DFT results

1. GaYS<sub>2</sub> (R3m): r2SCAN density 3.76 g/cm3, formation energy with respect to competing phases 203 meV/atom, cohesive energy (E<sub>coh</sub>) 4.71 eV per atom
2. cubic antiperovskite AuK<sub>3</sub>O: r2SCAN+rVV10 density 3.95 g/cm3, formation energy with respect to competing phases 31 meV/atom, cohesive energy (E<sub>coh</sub>) 2.69 eV per atom